Calculated properties

compound; symmetry; case; theory; remark; formation enthalpy [eV]
orthorhombic titanium tantalum nickel silicide TiTaNi2Si2; Amm2; neutral silicon monovacancy (V_Si) (14-fold site), pure-element reservoirs, 24-atom supercell; rev-vdW-DF2; doubtful: it includes the strain energy of another functional's geometry; 2.0
Sc3Ge2; R-3; neutral Sc vacancy (13-fold site), 30-atom cell, Sc-rich; SevenNet-l3i5 (machine-learned potential); -; 2.4
orthorhombic scandium iridium bismuth oxide Sc2IrBiO8; Cmmm; neutral fluorine interstitial defect (F_i), pure-element reservoirs, 24-atom supercell; r2SCAN+D3(BJ); "not the ground state; doubtful: it includes the strain energy of another functional's geometry"; -0.5
RbBeI3; C2/m; neutral Rb vacancy, 30-atom cell, from the pure elements; PBEsol; -; 4.0
monoclinic tantalum tungsten molybdenum silicide Ta2WMo2Si3; C2/c; neutral molybdenum antisite on the silicon site (Mo_Si) (next to 4 Mo, 2 Si and 4 Ta), pure-element reservoirs, 32-atom supercell; PBEsol; -; 3.1
tetragonal yttrium zirconium nitride Y2ZrN3; I4/mmm; neutral zirconium monovacancy (V_Zr), pure-element reservoirs, 30-atom supercell; BEEF-vdW; doubtful: it includes the strain energy of another functional's geometry; 3.6
Ti8Ru3Pd; P4/mmm; neutral Ti-on-Ru antisite (site 1 of 2), 48-atom cell, from the pure elements; PBEsol; -; 2.1
Mg3ScPt12; P4/mmm; neutral Mg-on-Pt antisite (site 3 of 5), 32-atom cell, from the pure elements; HSE06; doubtful: it includes the strain energy of another functional's geometry; -0.8
monoclinic indium gallium aluminum arsenide In4GaAlAs6; Pm; neutral aluminum interstitial (Al_i), pure-element reservoirs, 24-atom supercell; PBEsol; doubtful; 1.7
Cd3HgZn3S7; R3m; neutral Zn vacancy (site 1 of 3), 42-atom cell, from the pure elements; r2SCAN+D3(BJ); doubtful: it includes the strain energy of another functional's geometry; 4.6
rhombohedral ordered AlP0.5As0.5; R-3m; neutral arsenic monovacancy (V_As), pure-element reservoirs, 32-atom supercell; r2SCAN; -; 1.0
tetragonal Mg-Y-Rh compound MgY2Rh; P4/mmm; neutral rhodium monovacancy (V_Rh), pure-element reservoirs, 32-atom supercell; r2SCAN; -; 1.9